DFT results

Ir2InGa in P4/mmm / LDA / incompressibility 225 GPa